Crystal  Symmetry  Functional  Remark  Result
rock-salt ZrN  Fm-3m  GGA-PBEsol  without LO-TO splitting  top zone-centre optical mode 500 cm^-1
monoclinic CdCrF5  C2/c, monoclinic  PBE+U  -  magnetic moment 0.00 μB/atom